DFT results

amorphous Al67Hf17La16 oxide; r2SCAN+rVV10 (remark: a learned potential made the glass); Cahill-Pohl minimum thermal conductivity at 300 K: 1.1 W/(m K); Cahill-Pohl minimum thermal conductivity at high temperature: 1.3 W/(m K); longitudinal speed of sound: 5.90 km/s; transverse speed of sound: 3.14 km/s
a-Se-As-In-S (21 at.% As, 17 at.% In and 6 at.% S, balance Se); r2SCAN+rVV10 (remark: a learned potential made the glass; its conductivities tend to be high); Cahill-Pohl minimum thermal conductivity at 300 K: 0.31 W/(m K); Cahill-Pohl minimum thermal conductivity at high temperature: 0.31 W/(m K); longitudinal speed of sound: 2.51 km/s; transverse speed of sound: 1.34 km/s
amorphous Sb28Ge23P14Te35; r2SCAN+rVV10 (remark: a learned potential made the glass; its conductivities tend to be high); Cahill-Pohl minimum thermal conductivity at 300 K: 0.32 W/(m K); Cahill-Pohl minimum thermal conductivity at high temperature: 0.32 W/(m K); longitudinal speed of sound: 2.67 km/s; transverse speed of sound: 1.46 km/s
amorphous Ge73Ga18Ta9 oxide; r2SCAN+rVV10 (remark: a learned potential made the glass); Cahill-Pohl minimum thermal conductivity at 300 K: 0.69 W/(m K); Cahill-Pohl minimum thermal conductivity at high temperature: 0.74 W/(m K); longitudinal speed of sound: 3.73 km/s; transverse speed of sound: 2.17 km/s
amorphous aluminum tantalum hafnium lanthanum oxide (Al0.31Ta0.26Hf0.23La0.2O1.875); r2SCAN+rVV10 (remark: a learned potential made the glass); Cahill-Pohl minimum thermal conductivity at 300 K: 0.86 W/(m K); Cahill-Pohl minimum thermal conductivity at high temperature: 0.94 W/(m K); longitudinal speed of sound: 4.70 km/s; transverse speed of sound: 2.38 km/s
amorphous Ti80Pb20 oxide; r2SCAN+rVV10 (remark: a learned potential made the glass); Cahill-Pohl minimum thermal conductivity at 300 K: 0.96 W/(m K); Cahill-Pohl minimum thermal conductivity at high temperature: 1.1 W/(m K); longitudinal speed of sound: 5.11 km/s; transverse speed of sound: 2.70 km/s
a-Se-As-In (35 at.% As and 17 at.% In, balance Se); r2SCAN+rVV10 (remark: a learned potential made the glass; its conductivities tend to be high); Cahill-Pohl minimum thermal conductivity at 300 K: 0.32 W/(m K); Cahill-Pohl minimum thermal conductivity at high temperature: 0.33 W/(m K); longitudinal speed of sound: 2.61 km/s; transverse speed of sound: 1.40 km/s
a-Se-As-Ge (15 at.% As and 7 at.% Ge, balance Se); r2SCAN+rVV10 (remark: a learned potential made the glass; its conductivities tend to be high); Cahill-Pohl minimum thermal conductivity at 300 K: 0.24 W/(m K); Cahill-Pohl minimum thermal conductivity at high temperature: 0.25 W/(m K); longitudinal speed of sound: 2.07 km/s; transverse speed of sound: 1.13 km/s
amorphous Ga62In38 oxide; r2SCAN+rVV10 (remark: a learned potential made the glass); Cahill-Pohl minimum thermal conductivity at 300 K: 0.97 W/(m K); Cahill-Pohl minimum thermal conductivity at high temperature: 1.1 W/(m K); longitudinal speed of sound: 5.24 km/s; transverse speed of sound: 2.67 km/s
amorphous Hf65Sc35 oxide; r2SCAN+rVV10 (remark: a learned potential made the glass); Cahill-Pohl minimum thermal conductivity at 300 K: 0.94 W/(m K); Cahill-Pohl minimum thermal conductivity at high temperature: 1.1 W/(m K); longitudinal speed of sound: 5.03 km/s; transverse speed of sound: 2.55 km/s
amorphous Hf95Al5 oxynitride with 50% N; r2SCAN+rVV10 (remark: a learned potential made the glass); Cahill-Pohl minimum thermal conductivity at 300 K: 0.91 W/(m K); Cahill-Pohl minimum thermal conductivity at high temperature: 1.0 W/(m K); longitudinal speed of sound: 4.88 km/s; transverse speed of sound: 2.55 km/s
amorphous Ta72Si28 oxide; r2SCAN+rVV10 (remark: a learned potential made the glass); Cahill-Pohl minimum thermal conductivity at 300 K: 0.75 W/(m K); Cahill-Pohl minimum thermal conductivity at high temperature: 0.80 W/(m K); longitudinal speed of sound: 4.00 km/s; transverse speed of sound: 2.31 km/s
a-Se-Ge-Sb-As (31 at.% Ge, 16 at.% Sb and 11 at.% As, balance Se); r2SCAN+rVV10 (remark: a learned potential made the glass; its conductivities tend to be high); Cahill-Pohl minimum thermal conductivity at 300 K: 0.33 W/(m K); Cahill-Pohl minimum thermal conductivity at high temperature: 0.34 W/(m K); longitudinal speed of sound: 2.65 km/s; transverse speed of sound: 1.49 km/s
a-Se-S-As (27 at.% S and 5 at.% As, balance Se); r2SCAN+rVV10 (remark: a learned potential made the glass; its conductivities tend to be high); Cahill-Pohl minimum thermal conductivity at 300 K: 0.23 W/(m K); Cahill-Pohl minimum thermal conductivity at high temperature: 0.24 W/(m K); longitudinal speed of sound: 2.00 km/s; transverse speed of sound: 1.05 km/s
a-(Hf0.71Ti0.29)O2; r2SCAN+rVV10 (remark: a learned potential made the glass); Cahill-Pohl minimum thermal conductivity at 300 K: 0.96 W/(m K); Cahill-Pohl minimum thermal conductivity at high temperature: 1.1 W/(m K); longitudinal speed of sound: 4.92 km/s; transverse speed of sound: 2.58 km/s
amorphous Ge14Te46Se40; r2SCAN+rVV10 (remark: a learned potential made the glass; its conductivities tend to be high); Cahill-Pohl minimum thermal conductivity at 300 K: 0.23 W/(m K); Cahill-Pohl minimum thermal conductivity at high temperature: 0.24 W/(m K); longitudinal speed of sound: 2.12 km/s; transverse speed of sound: 1.13 km/s
amorphous hafnium aluminum silicon oxide (Hf0.5Al0.28Si0.22O1.86); r2SCAN+rVV10 (remark: a learned potential made the glass); Cahill-Pohl minimum thermal conductivity at 300 K: 0.95 W/(m K); Cahill-Pohl minimum thermal conductivity at high temperature: 1.1 W/(m K); longitudinal speed of sound: 4.78 km/s; transverse speed of sound: 2.65 km/s
a-(Al0.5Y0.28Sc0.13La0.09)2O3; r2SCAN+rVV10 (remark: a learned potential made the glass); Cahill-Pohl minimum thermal conductivity at 300 K: 1.1 W/(m K); Cahill-Pohl minimum thermal conductivity at high temperature: 1.3 W/(m K); longitudinal speed of sound: 6.22 km/s; transverse speed of sound: 3.30 km/s
a-Te-Ge-As-Sn (26 at.% Ge, 19 at.% As and 5 at.% Sn, balance Te); r2SCAN+rVV10 (remark: a learned potential made the glass; its conductivities tend to be high); Cahill-Pohl minimum thermal conductivity at 300 K: 0.28 W/(m K); Cahill-Pohl minimum thermal conductivity at high temperature: 0.28 W/(m K); longitudinal speed of sound: 2.40 km/s; transverse speed of sound: 1.33 km/s
amorphous Si61Ca39 oxide; r2SCAN+rVV10 (remark: a learned potential made the glass); Cahill-Pohl minimum thermal conductivity at 300 K: 1.0 W/(m K); Cahill-Pohl minimum thermal conductivity at high temperature: 1.2 W/(m K); longitudinal speed of sound: 5.80 km/s; transverse speed of sound: 3.14 km/s
amorphous Ge31Si9Te43S17; r2SCAN+rVV10 (remark: a learned potential made the glass; its conductivities tend to be high); Cahill-Pohl minimum thermal conductivity at 300 K: 0.29 W/(m K); Cahill-Pohl minimum thermal conductivity at high temperature: 0.30 W/(m K); longitudinal speed of sound: 2.50 km/s; transverse speed of sound: 1.39 km/s
a-Ge-Se-As-S (24 at.% Se, 17 at.% As and 9 at.% S, balance Ge); r2SCAN+rVV10 (remark: a learned potential made the glass; its conductivities tend to be high); Cahill-Pohl minimum thermal conductivity at 300 K: 0.43 W/(m K); Cahill-Pohl minimum thermal conductivity at high temperature: 0.44 W/(m K); longitudinal speed of sound: 3.24 km/s; transverse speed of sound: 1.81 km/s
amorphous In55Ga17Zn17Si11 oxide; r2SCAN+rVV10 (remark: a learned potential made the glass); Cahill-Pohl minimum thermal conductivity at 300 K: 0.93 W/(m K); Cahill-Pohl minimum thermal conductivity at high temperature: 1.0 W/(m K); longitudinal speed of sound: 5.11 km/s; transverse speed of sound: 2.54 km/s
a-Si18Al16.7Ca9.2O28.1N28.1; r2SCAN+rVV10 (remark: a learned potential made the glass); Cahill-Pohl minimum thermal conductivity at 300 K: 1.4 W/(m K); Cahill-Pohl minimum thermal conductivity at high temperature: 1.9 W/(m K); longitudinal speed of sound: 8.21 km/s; transverse speed of sound: 4.58 km/s